Calculations on a surface O atom (bonded to 3 Hf; 4.7 Å below the adsorbate-free surface's top heavy atom; one of 3 alike) beside intact adsorbed acetylacetone (enol) on monoclinic HfO2 (-111) surface after fluorination (18.3 × 10¹⁴ F atoms/cm²) (surface coverage 0.76 nm⁻²) with r2SCAN+rVV10 (remark: the surface is metastable, as it has a lower form; a bond of the surface opens) yield a shortest bond length O-Hf of 2.04 Å and a longest bond length O-Hf of 2.10 Å.